crystal  space group  theory  remark  mixing energy relative to Zn8SeTe7 and Cd8SeTe7 in the Pmm2 structure [meV atom⁻¹]
orthorhombic ordered Zn0.375Cd0.625Se0.125Te0.875  Pmm2, No. 25  LDA  doubtful: it includes the strain energy of another functional's geometry  5.145